Calculated properties

Within optB88-vdW, the Ge_Al defect (site 3 of 4) in trigonal ordered AlSe0.75S0.25 (P3m1, trigonal) (1 in 16) (remark: doubtful: it includes the strain energy of another functional's geometry) is found to have a substitution energy of 2.03 eV.